Q: What does HSE06 on r²SCAN geometries give for an O atom (bonded to 1 In and 2 Ga; 3.97 Å from the defect) (the lower in coupling of 2 such) at interstitial H (charge +1; as a hydroxyl; nearest metals Zn at 2.3 Å, Zn at 2.4 Å, In at 2.5 Å, Ga at 2.7 Å and Ga at 3.4 Å) in low-density a-InGaZnO4 model with ρ = 5.53 g·cm⁻³ (remark: such values missed their lab check; a learned potential made the glass)?
A: The ¹⁷O quadrupolar coupling constant C_Q is 5.64 MHz.

Task: estimate the PBE0-D3(BJ) result for the gas-phase reaction P(NEtMe)3 → P(NEtMe)2 + NEtMe (remark: not checked against measurements).
Answer: bond dissociation energy at 298 K (as an enthalpy) 270.6 kJ/mol and molar reaction entropy Δ_rS_m at 298 K and 1 bar 220 J/(mol K)

Q: What does RPBE//rev-vdW-DF2 give for the reaction SiH2SiH2* → 2 SiH2* on Si-terminated TiSi(210) (axes b < c < a) (remark: the saddle has no imaginary mode on a rigid slab)?
A: The intrinsic activation energy of the surface step, from the adsorbed reactant is 0.87 eV.

Task: estimate the r²SCAN molecular dynamics result for a recoiling N atom in AlN (space group P63mc) (wurtzite structure, bonded to 4 Al, 192-atom cell at 0 K, kicked about 3° off [11-20], 38° from pointing at a bonded neighbour, on a line that passes 0.2 Å from the N atom 3.1 Å ahead, one trajectory after a recoil of 20.6 eV).
Answer: PE at 26.7 fs, referenced to the perfect lattice 15.13 eV, PE at 40.75 fs, referenced to the perfect lattice 16.22 eV, PE at 58.26 fs, referenced to the perfect lattice 16.93 eV, PE at 88.86 fs, referenced to the perfect lattice 16.32 eV, PE at 129.65 fs, referenced to the perfect lattice 14.19 eV and PE at 194.29 fs, referenced to the perfect lattice 14.18 eV